MoCl5 adsorbed on β-Si3N4(0001) functionalized with Si-H (6.0 nm⁻²) and NH (6.0 nm⁻²) (in-plane cell area 1.50 nm², pressure of the gas 10 Pa) was studied in transition-state theory on r2SCAN+rVV10 (remark: not checked against measurements; includes a rearrangement of the surface; the adsorbed molecule has a nearly broken bond), where its log10 θeq of the intact molecule at 250 °C, neglecting reactions equals -5.3. Within transition-state theory on r2SCAN+rVV10, MoO2Cl2 adsorbed on a full inhibitor layer of 2,2,6,6-tetramethyl-3,5-heptanedione (enol) (bound by Hthd → C11H19O2* + ½ H2; 1.7 per nm²) on bare TiN(100) (1.78 nm² cell, gas at 10 Pa) (remark: not checked against measurements; it binds more strongly between the inhibitors; its electronic state is in doubt; the adsorbed precursor is ionized, so this holds only at about one per cell; with estimated vibrations) is found to have a log10 θeq of the intact molecule at 400 °C, neglecting reactions of -1.9. Within transition-state theory on optB88-vdW//r2SCAN+rVV10, bis(ethylcyclopentadienyl)ruthenium adsorbed on a full inhibitor layer of p-toluidine (bound by toluidine → C7H8N* + ½ H2; 1.9 per nm²), less one molecule per cell, on clean (0001) facet of Ru (in-plane cell area 1.57 nm², pressure of the gas 10 Pa) (remark: not checked against measurements; with estimated vibrations) is found to have a log10 θeq of the intact molecule at 250 °C, neglecting reactions of 0.0. Within transition-state theory on ωB97M-V//r2SCAN+rVV10, tricarbonyl(trimethylenemethane)ruthenium adsorbed on a full inhibitor layer of 1,3-diisopropylimidazol-2-ylidene (bound by IiPr + H* → C9H17N2*; 0.7 per nm²) on methylated a-SiO2 (SiOCH model) with 2.8 Si-CH3 and 1.4 OH per nm² (in-plane cell area 1.45 nm², pressure of the gas 10 Pa) (remark: not checked against measurements; one patch of a glass that a learned potential made; the slab may have a lower form; with estimated vibrations) is found to have a log10 θeq of the intact molecule at 250 °C, neglecting reactions of -8.7. HfCl4 adsorbed on a full inhibitor layer of butanoic acid (bound by nPrCOOH + OH* → C4H7O2* + H2O; 5.0 per nm²) on a-HfO2 (6.7 OH/nm²) (in-plane cell area 1.19 nm², pressure of the gas 10 Pa) was studied in transition-state theory on ωB97M-V//r2SCAN+rVV10 (remark: not checked against measurements; one patch of a glass that a learned potential made; with estimated vibrations), where its log10 θeq of the intact molecule at 250 °C, neglecting reactions equals -8.3. Tricarbonyl(cycloheptatriene)molybdenum adsorbed on wz-CoO(0001) with 5.7 bridging OH nm⁻², as a model of the native oxide on cobalt (in-plane cell area 1.40 nm², pressure of the gas 10 Pa) was studied in transition-state theory on optB88-vdW//r2SCAN+rVV10 (remark: not checked against measurements; includes a rearrangement of the surface; the adsorbed molecule has a nearly broken bond; this method nearly closes the oxide's gap), where its log10 θeq of the intact molecule at 250 °C, neglecting reactions equals -0.6. Within transition-state theory on HSE06-D3(BJ)//r2SCAN+rVV10, SiCl4 adsorbed on Si0.5Ge0.5(100)-(2×1), with one Cl on each dimer atom (1.22 nm² cell, gas at 10 Pa) (remark: not checked against measurements; one random arrangement of the alloy) is found to have a log10 θeq of the intact molecule at 250 °C, neglecting reactions of -9.0. Bis(ethylcyclopentadienyl)ruthenium adsorbed on GaN(0001), with OH on three in four of the top Ga atoms and H2O on the rest (1.05 nm² cell, gas at 10 Pa) was studied in transition-state theory on r2SCAN+rVV10 (remark: not checked against measurements; the polar slab has an unscreened field; the slab has a lower form), where its log10 θeq of the intact molecule at 250 °C, neglecting reactions equals -6.5.